- the reaction Zn(C2H5)F* → Zn(C2H5)* + F* on Pt(111): rev-vdW-DF2 (remark: this method missed its lab check) activation energy from the adsorbed reactant 0.33 eV, apparent activation barrier, referenced to the gas-phase reactant -0.82 eV
- the reaction Ir(MeCp)(cod)* → Ir(cyclo[C(CH2)CHCHCHCH])(cod)* + H* on Ir(211) precovered with 7.7 CO per nm², 1.82 nm² cell, cod: 1,5-cyclooctadiene: r2SCAN+rVV10//rev-vdW-DF2 (remark: the same calculation in rev-vdW-DF2 missed its lab check on clean surfaces' barriers) activation energy from the adsorbed reactant 0.56 eV
- loss of one H atom from adsorbed Ru(CH2CHCHCH2)(CO)3 to the Ru(0001) surface, leaving Ru(CH2CHCHCH)(CO)3* and H*, at a NH precoverage of 7.5 per nm², cell cross-section 1.59 nm^2: rev-vdW-DF2 (remark: this method missed its lab check on clean surfaces' barriers; a ligand is bound by another atom than usual; the layer has a lower arrangement that the search missed) activation energy from the adsorbed reactant 0.43 eV
- reaction Ti(N(CH3)2)Cl* → Ti(N(CH3)2)* + Cl* on Si/Ti-terminated C54-TiSi2(131) (axes a < b < c): optB88-vdW//rev-vdW-DF2 (remark: the same calculation in rev-vdW-DF2 missed its lab check; the saddle has no imaginary mode on a rigid slab) activation energy from the adsorbed reactant 1.31 eV
- reaction AlI* → Al* + I* on Al-terminated Al3Ta(110) precovered with 17.2 Al per nm², cell cross-section 1.4 nm^2: rev-vdW-DF2 (remark: this method missed its lab check on clean surfaces' barriers; the surface itself rearranges) activation energy from the adsorbed reactant 0.39 eV, reverse activation barrier from the separately adsorbed products 0.29 eV, apparent activation barrier, referenced to the gas-phase reactant -1.36 eV
- surface reaction SiH2I2(a) → SiH2I(a) + I(a) on the Si termination of Mo3Si(110) in the presence of 8.9 preadsorbed Si atoms per nm², cell cross-section 1.35 nm^2: optB88-vdW//rev-vdW-DF2 (remark: the same calculation in rev-vdW-DF2 missed its lab check on clean surfaces' barriers; DFT didn't follow the whole path) activation energy from the adsorbed reactant 0.35 eV, reverse activation barrier from the separately adsorbed products 1.29 eV, apparent activation barrier, referenced to the gas-phase reactant -0.41 eV
- Al(CH3)ClI* → Al(CH3)I* + Cl*, Al/Cu-terminated θ-CuAl2(101): r2SCAN+rVV10//rev-vdW-DF2 (remark: the same calculation in rev-vdW-DF2 missed its lab check) activation energy from the adsorbed reactant 0.07 eV, apparent activation barrier, referenced to the gas-phase reactant -1.75 eV
- scission of surface-bound SiFN(CH3)2 into surface-bound N(CH3)2 and SiF on the Co/Si termination of CoSi2(110): r2SCAN+rVV10//rev-vdW-DF2 (remark: the same calculation in rev-vdW-DF2 missed its lab check; the surface itself rearranges) activation energy from the adsorbed reactant 0.53 eV
- the reaction Ru(acac)3* → Ru(acac)2* + acac* on Al-terminated RuAl(100) precovered with 11.2 H per nm², 1.61 nm² cell, acac: acetylacetonate: optB88-vdW//rev-vdW-DF2 (remark: the same calculation in rev-vdW-DF2 missed its lab check on clean surfaces' barriers) activation energy from the adsorbed reactant 0.67 eV
- the reaction CNH* → NH* + C* on Si-terminated HfSi(210) (axes b < c < a): RPBE//rev-vdW-DF2 (remark: the surface itself rearranges; a much lower path may exist) activation energy from the adsorbed reactant 1.32 eV
- dissociation of adsorbed AlI3 into adsorbed AlI2 and I on CH2CHCH2-precovered Al/Co-terminated CoAl(110) (3.3 CH2CHCH2/nm²), cell cross-section 0.91 nm^2: optB88-vdW//rev-vdW-DF2 (remark: the same calculation in rev-vdW-DF2 missed its lab check on clean surfaces' barriers; the barrier may be too high, as the path starts above the reactants' lowest state; the saddle has no imaginary mode on a rigid slab) activation energy from the adsorbed reactant 1.38 eV, apparent activation barrier, referenced to the gas-phase reactant -0.54 eV, transition-state destabilization relative to the clean surface, both energies referenced to the gas (positive = less stable) 2.73 eV
- loss of one H atom from adsorbed N2H4 to the Rh(111) surface, leaving NH2NH* and H*, at a CO precoverage of 9.9 per nm², cell cross-section 1.01 nm^2: r2SCAN+rVV10//rev-vdW-DF2 (remark: the same calculation in rev-vdW-DF2 missed its lab check on clean surfaces' barriers; the slab's lower magnetic state isn't used) activation energy from the adsorbed reactant 1.54 eV, reverse activation barrier from the separately adsorbed products 1.24 eV, transition-state destabilization relative to the clean surface, both energies referenced to the gas (positive = less stable) 0.02 eV
- CH2OH* → HCHO* + H* on Si/Ti-terminated Ti5Si3(0001): r2SCAN+rVV10//rev-vdW-DF2 (remark: the same calculation in rev-vdW-DF2 missed its lab check; run without spin, with rev-vdW-DF2's change with spin added; the program warned about an electronic state) activation energy from the adsorbed reactant 0.63 eV
- SiHC(CH3)(NCH3)2(ads) → SiC(CH3)(NCH3)2(ads) + H(ads) on NiSi(010) (Ni/Si termination, b < a < c): rev-vdW-DF2 (remark: this method missed its lab check; the surface itself rearranges) activation energy from the adsorbed reactant 0.48 eV
- reaction Al(N(CH3)2)2(iPr-amd)* → Al(N(CH3)2)(iPr-amd)* + N(CH3)2* on Al/Cu-terminated η2-CuAl(001) (axes b < c < a), iPr-amd: N,N'-diisopropylacetamidinate: r2SCAN+rVV10//rev-vdW-DF2 (remark: the same calculation in rev-vdW-DF2 missed its lab check) activation energy from the adsorbed reactant 0.52 eV, apparent activation barrier, referenced to the gas-phase reactant -2.33 eV
- the reaction Ni(CH3NC(CH3)NCH2)(Me-amd)* → Ni(Me-amd)* + CH3NC(CH3)NCH2* on Al-terminated Ni2Al3(10-11), Me-amd: N,N'-dimethylacetamidinate: r2SCAN+rVV10//rev-vdW-DF2 (remark: the same calculation in rev-vdW-DF2 missed its lab check) activation energy from the adsorbed reactant 0.97 eV
- the reaction (CH3)3CNH2* → CH3C(CH2)(CH3)NH2* + H* on Mo(110) precovered with 1.7 C6H6 per nm², 1.75 nm² cell: r2SCAN+rVV10//rev-vdW-DF2 (remark: the same calculation in rev-vdW-DF2 missed its lab check on clean surfaces' barriers) activation energy from the adsorbed reactant 0.57 eV
- loss of one Br atom from adsorbed SiHBr to the surface, forming SiH* and Br*, on Si-terminated Mo5Si3(110): rev-vdW-DF2 (remark: this method missed its lab check) activation energy from the adsorbed reactant 0.52 eV
- reaction NiCp(NO)* → Ni(cyclo[CCHCHCHCH])(NO)* + H* on Al/Ni-terminated NiAl(110) precovered with 10.7 H per nm², cell cross-section 0.94 nm^2: r2SCAN+rVV10//rev-vdW-DF2 (remark: the same calculation in rev-vdW-DF2 missed its lab check on clean surfaces' barriers; the layer rearranges into a higher form than its reference, and a lower one may exist; the barrier may be too high, as the path starts above the reactants' lowest state) activation energy from the adsorbed reactant 2.18 eV
- decomposition of adsorbed MoP(PF3)2 to adsorbed MoP(PF3) and PF3 over the Mo/N-terminated (001) surface of β-Mo2N: r2SCAN+rVV10//rev-vdW-DF2 (remark: the same calculation in rev-vdW-DF2 missed its lab check; the barrier may be too low, as DFT didn't follow the whole path) activation energy from the adsorbed reactant 1.33 eV
- the reaction WOF4* → WF4* + O* on Si-terminated tetragonal WSi2(112) precovered with 18.5 W per nm², 1.24 nm² cell: optB88-vdW//rev-vdW-DF2 (remark: the same calculation in rev-vdW-DF2 missed its lab check on clean surfaces' barriers; an adsorbed state may be short-lived; it may split as it lands; the barrier may be too high, as the path starts above the reactants' lowest state; the surface itself rearranges; the layer is metastable; further bonds break past the saddle) activation energy from the adsorbed reactant 0.87 eV
- the reaction Si2Cl6* → 2 SiCl3* on Si-terminated tetragonal MoSi2(112) precovered with 4.8 I per nm², 1.24 nm² cell: rev-vdW-DF2 (remark: this method missed its lab check on clean surfaces' barriers; the barrier may be too high, as the path starts above the reactants' lowest state; the surface itself rearranges; the layer rearranges into a higher form than its reference, and a lower one may exist) activation energy from the adsorbed reactant 2.62 eV, apparent activation barrier, referenced to the gas-phase reactant 2.24 eV
- CH2CHCH2O(ads) → CH2CHCHO(ads) + H(ads) on the Ni(111) surface: r2SCAN+rVV10//rev-vdW-DF2 (remark: the same calculation in rev-vdW-DF2 missed its lab check) activation energy from the adsorbed reactant 0.57 eV
- SiHBr3(ads) → SiHBr2(ads) + Br(ads) on the W(110) surface: optB88-vdW//rev-vdW-DF2 (remark: the same calculation in rev-vdW-DF2 missed its lab check; it probably has a faster way to split) activation energy from the adsorbed reactant 0.03 eV, apparent activation barrier, referenced to the gas-phase reactant -0.90 eV
- reaction AlF2I* → AlFI* + F* on Al-terminated D023-ZrAl3(110): r2SCAN+rVV10//rev-vdW-DF2 (remark: the same calculation in rev-vdW-DF2 missed its lab check) activation energy from the adsorbed reactant 0.60 eV, apparent activation barrier, referenced to the gas-phase reactant -2.05 eV
- Al(Me-amd)(CH3)2 dissociation on Co(0001) (Al(Me-amd)(CH3)2* → Al(CH3)2* + Me-amd*), Me-amd: N,N'-dimethylacetamidinate: r2SCAN+rVV10//rev-vdW-DF2 (remark: the same calculation in rev-vdW-DF2 missed its lab check) activation energy from the adsorbed reactant 0.27 eV, apparent activation barrier, referenced to the gas-phase reactant -1.62 eV
- dissociation of adsorbed SiBrCl3 into adsorbed SiBrCl2 and adsorbed Cl on the Si-terminated (021) surface of ZrSi2 (c < a < b setting): optB88-vdW//rev-vdW-DF2 (remark: the same calculation in rev-vdW-DF2 missed its lab check; DFT didn't follow the whole path) activation energy from the adsorbed reactant 0.25 eV, apparent activation barrier, referenced to the gas-phase reactant -0.26 eV
- the reaction Si2H6* → SiH3SiH2* + H* on Co/Si-terminated CoSi(100) precovered with 1.3 iPr-amd per nm², 1.56 nm² cell, iPr-amd: N,N'-diisopropylacetamidinate: optB88-vdW//rev-vdW-DF2 (remark: the same calculation in rev-vdW-DF2 missed its lab check on clean surfaces' barriers; it may split as it lands) activation energy from the adsorbed reactant 0.56 eV
- reaction Ti(CH3CH(CH2)CH3)CpCl2* → TiCpCl2* + CH3CH(CH2)CH3* on Al-terminated γ-TiAl(110): RPBE//rev-vdW-DF2 (remark: a lower path, on which other bonds change too, may exist) activation energy from the adsorbed reactant 0.59 eV
- Si3H8* → SiH3SiH2* + SiH3* on Br-precovered, Si-terminated NbSi2(10-12) (6.5 Br/nm²), cell cross-section 1.53 nm^2: rev-vdW-DF2 (remark: this method missed its lab check on clean surfaces' barriers; the surface itself rearranges; an adsorbed state may be short-lived; the layer rearranges into a higher form than its reference, and a lower one may exist; only an estimate, as no saddle converged) activation energy from the adsorbed reactant 2.13 eV
- reaction Ta(NH3)Cp(CO)4* → TaCp(CO)4* + NH3* on N-terminated ε-TaN(10-11): RPBE//rev-vdW-DF2 activation energy from the adsorbed reactant 0.60 eV
- reaction Pt(CH2CHCH2)2* → Pt(CH2CHCH2)(CH2CHCH)* + H* on Si-terminated PtSi(011) (axes b < a < c) precovered with 15.8 Si per nm², cell cross-section 1.58 nm^2: rev-vdW-DF2 (remark: this method missed its lab check on clean surfaces' barriers; the surface itself rearranges; the layer rearranges into a higher form than its reference, and a lower one may exist; the search may have missed a lower arrangement of the layer) activation energy from the adsorbed reactant 1.43 eV, apparent activation barrier, referenced to the gas-phase reactant -1.52 eV